DFT results

Compound, Space group, Case, Theory, Remark, Result
defect chalcopyrite ZnGa2S4, I-4, "Ga vacancy, site 2b at 0 0 0.5", HSE06, further charges may be stable, transition level above valence band (-2/-3) 2.06 eV; transition level below conduction band (-2/-3) 1.48 eV
tetragonal YRu2Ge2, #139, "interchange of one Ge atom and one Ru atom, charge: 0", r2SCAN, -, energy to exchange two nearby atoms 3.18 eV
tetragonal B2AsP, #115, As antisite on the B site, DD-RSH-CAM, -, transition level above valence band (+2/+1) 0.93 eV; transition level below conduction band (+2/+1) 0.86 eV; transition level above valence band (+1/0) 1.40 eV; transition level below conduction band (+1/0) 0.38 eV
BaSi2O5, Pnma, "(210) surface, ending in half a plane of O over O and Ba", r2SCAN, -, outer atoms move out from slab middle (O) -0.10 Å
hexagonal La3FeAlS7 (10-10) surface, #173, "a half-occupied layer of Fe termination above S, from the bulk band edges", r2SCAN, -, ionization energy 4.68 eV
tetragonal ordered Hg0.5Cd0.25Zn0.25S, #121, substitutional Cr on the Zn site, r²SCAN with HSE06 band edges, further charges may be stable, transition level above valence band (+2/+1) 0.58 eV; transition level below conduction band (+2/+1) 0.79 eV; transition level above valence band (+1/0) 1.17 eV; transition level below conduction band (+1/0) 0.20 eV
GaN1−xAsx (x = 0.073), #216, randomly substituted solid solution, HSE06, -, computed band gap 1.72 eV
monoclinic HfO2, #14, F-S pair (F_O–S_O), r2SCAN, F_O–S_O(+7) is lower with its parts further apart; F_O–S_O(+7) may not be converged; the host may rearrange around S_O(+6); S_O(+6) may not be converged; a level of F_O–S_O may be missing, binding energy (positive if they attract) (F_O(+1) + S_O(+6) → F_O–S_O(+7)) -0.99 eV
BiNiO3, P-1, "(-112) surface, ending in 2 O over 2 O and O", r²SCAN+U, -, surface energy 0.94 J/m²
YTixV1−xO3 (x = 0.125), #62, randomly substituted solid solution, r²SCAN+U, -, formation energy -3.33 eV per atom
B1 LaN (3 1 1) surface, -, a half-occupied layer of La termination above N, r2SCAN, -, surface energy 0.90 J/m²
Rb2AgVS4, Fddd, "(011) surface, ending in Rb over S", r²SCAN+rVV10, -, outer atoms move out from slab middle (Rb) -0.21 Å